DFT results

When N incorporated on the S sublattice in orthorhombic In2GeS4 [Pnma] (site 4c at 0.09 0.25 0.45) is calculated with r2SCAN with HSE06 band edges, the trap level Et − Ev (0/+) is 0.36 eV, the donor ionization energy (0/+) is 0.94 eV, the acceptor ionization energy (-/0) is 0.40 eV and the trap depth Ec − Et (-/0) is 0.90 eV.
When Mg incorporated on the In sublattice in CuAu-I In0.5Al0.5As is calculated with HSE, the acceptor ionization energy (-/0) is 0.04 eV and the trap depth Ec − Et (-/0) is 1.49 eV.